Calculated properties

## Ag3In (P-6m2), Au on the Ag site (Au_Ag) (next to 9 Ag and 3 In), 8.33% Au
DFT-PBE results
lattice constant a: 3.078 Å
unit-cell edge length c: 9.462 Å
average distance from the dopant site to its 12 nearest neighbors: 3.014 Å
ΔV_atom/V_atom: -0.361 %

## Ca3Sr5 (I4/mmm), La on the Ca site (La_Ca) (next to 2 Ca and 10 Sr), 1 in 12
DFT-PBE results
density of states within about 0.4 eV of the Fermi energy: 1.341 states/eV per atom

## elpasolite (AlF6K2Na), (110) face, 5.7 Å film
r2SCAN+D3(BJ)-ATM results
conduction band minimum below the vacuum level: 1.42 eV

## zinc-blende GaN (F-43m), neutral H interstitial (H_i), 32-atom cell, Ga-rich
PET-OMat-S (machine-learned potential) results
formation enthalpy: 1.46 eV

## CuRu2Sc3 (P-3m1)
PET-MAD-S 1.6 (machine-learned potential) results
volume per atom: 16.4 A^3/atom

## PtS2 (P-3m1), sheet, 3 layers
PBE+D3(BJ) results
E_vac − E_VBM: 5.40 eV

## SnO2, P substituting for O in a sheet, 7.14% P
DFT-r2SCAN results
remark: doubtful
E_vac − E_VBM: 7.24 eV

## B2 NiMn (Pm-3m), (110) surface, 8.1 Å film
DFT-PBEsol results
average nearest-neighbor distance ⟨d_NN⟩: 2.436 Å
film thickness t from the outermost nuclear positions: 6.225 Å
closest atom–atom distance: 2.378 Å

## HfZrO4 (P-4m2), Y substituting for Hf, 25% Y
DFT-r2SCAN results
lattice constant a: 3.635 Å
unit-cell edge length c: 5.203 Å
average distance from the dopant site to its 4 nearest neighbors: 2.292 Å
ΔV_atom/V_atom: 2.342 %

## SiSn3 (P-4m2)
MACE-MPA-0 (machine-learned potential) results
Debye temperature from elastic constants: 176.3 K

## Ag3Au(001) surface (Pmmn), 10.0 Å film
DFT-PBEsol results
electron work function: 4.86 eV

## zinc-blende GeSi(110) surface, 9.8 Å film, hydrogen-capped
LAK results
calculated VBM–CBM gap: 1.67 eV
observed: Si0.5Ge0.5 (alloy, amorphous): optical gap 1.45 eV (film, hydrogenated a-Si,Ge:H, about 50 at.% Ge, glow discharge, Tauc plot)